Within r²SCAN ΔSCF on r²SCAN+rVV10 geometries, a C atom (bonded to O and 2 C, and to O of the surface) of intact adsorbed acetylacetone (enol) on bare β-Ga2O3 (010) surface (coverage = 0.73/nm2) (remark: not checked against measurements; the surface is metastable, as it has a lower form; at best metastable, as a reacted form is lower; a bond of the surface opens) is found to have a ΔBE(C 1s) vs. C bound to O and 2 C in Hacac(g), with bonds of 1.31, 1.38 and 1.49 Å to heavy atoms of 0.32 eV, an initial-state part of the C 1s shift (relative to C bonded to O and 2 C in gaseous Hacac, 1.31, 1.38 and 1.49 Å from its heavy neighbours) of 1.34 eV and a final-state (screening) part of the C 1s shift (relative to C bonded to O and 2 C in gaseous Hacac, 1.31, 1.38 and 1.49 Å from its heavy neighbours) of -1.02 eV.
A C atom (in C10H24N3W; bonded to N and 3 C; C-N 1.44 Å, C-C 1.53 to 1.54 Å) of the adsorbed product of the step O-H* + W(NtBu)2(NMe2)2 → O-W(NtBu)2(NMe2)* + HNMe2 on hydroxylated (-111) surface of monoclinic HfO2 with 2.3 terminal and 2.3 bridging OH groups per nm² (coverage = 0.76/nm2) was studied in r²SCAN ΔSCF on r²SCAN+rVV10 geometries (remark: not checked against measurements; the product may have lower forms), where its core-level C 1s binding-energy shift (relative to C bonded to N and 3 C in gaseous W(NtBu)2(NMe2)2) equals 0.21 eV, its initial-state part of the C 1s shift (relative to C bonded to N and 3 C in gaseous W(NtBu)2(NMe2)2) equals 0.98 eV and its final-state (screening) part of the C 1s shift (relative to C bonded to N and 3 C in gaseous W(NtBu)2(NMe2)2) equals -0.77 eV.
A C atom (in C4H12NSi; bonded to 2 H, N and C; one of 2 alike) of the adsorbed product of the step O-H* + SiH2(NEt2)2 → O-SiH2(NEt2)* + HNEt2 on a-SiO2 with OH coverage of 4.1 nm⁻² (coverage = 0.69/nm2) was studied in PBEsol ΔSCF on r²SCAN+rVV10 geometries (remark: not checked against measurements; one small patch, and a learned potential made the glass; the surface is metastable, as it has a lower form; the product may have lower forms), where its C 1s core-level shift (CLS) vs. gas-phase BDEAS C bonded to 2 H, N and C equals -0.08 eV.
A C atom (bonded to 2 H, N and C; C-N 1.46 Å, C-C 1.53 Å; one of 5 alike) of intact adsorbed Hf(NEt2)4 on (2×2)-O_hcp/Ru(0001) at θ_O = 0.25 (coverage = 0.57/nm2) was studied in RPBE ΔSCF on r²SCAN+rVV10 geometries (remark: not checked against measurements; a charge-transfer final state, so the main line may lie higher), where its core-level C 1s binding-energy shift (relative to C bonded to 2 H, N and C in gaseous Hf(NEt2)4, a mean over 8 such atoms, after adding the adsorbate-free surface's work function) equals -0.07 eV.
A C atom (in C4H11N2Zr; bonded to 3 H and N; one of 3 alike) of the adsorbed product of the step O-Zr(NMe2)3* → O-Zr(NMe2)(NMeCH2)* + HNMe2 (earlier: Zr(NMe2)4 binds at O-H and loses NMe2 as HNMe2) on hydroxyl-covered monoclinic ZrO2(-111) with a bridging OH density of 4.5 × 10¹⁴ cm⁻² (coverage = 0.75/nm2) was studied in PBEsol ΔSCF on r²SCAN+rVV10 geometries (remark: not checked against measurements; the product may have lower forms), where its C 1s BE shift relative to the average over 8 C atoms with 3 H and one N neighbor in free Zr(NMe2)4 molecules equals -0.82 eV.
A C atom (in C3NiO3; bonded to O and Ni, and to 3 W of the surface; one of 2 alike) of the adsorbed product of the step Ni(CO)4 → Ni(CO)3* + CO* on adsorbate-free W (110) facet (coverage = 0.88/nm2) was studied in r²SCAN ΔSCF on r²SCAN+rVV10 geometries (remark: not checked against measurements; the product may have lower forms), where its C 1s BE shift (adsorbate-free surface WF added, ref. C bound to O and Ni in Ni(CO)4 gas) equals -4.51 eV, its initial-state part of the C 1s shift (relative to C bonded to O and Ni in gaseous Ni(CO)4, after adding the adsorbate-free surface's work function) equals -0.50 eV and its final-state (screening) part of the C 1s shift (relative to C bonded to O and Ni in gaseous Ni(CO)4, after adding the adsorbate-free surface's work function) equals -4.01 eV.
Within r²SCAN ΔSCF on r²SCAN+rVV10 geometries, a C atom (bonded to H and 2 C, and to Si of the surface) of intact adsorbed acetylacetone (enol) on bare (11-20) face of 4H-SiC (coverage = 0.93/nm2) (remark: not checked against measurements; at best metastable, as a reacted form is lower) is found to have a C 1s BE shift (ref. C bound to H and 2 C in Hacac vapor) of -1.11 eV, an initial-state part of the C 1s shift (relative to C bonded to H and 2 C in gaseous Hacac) of 0.90 eV and a final-state (screening) part of the C 1s shift (relative to C bonded to H and 2 C in gaseous Hacac) of -2.01 eV.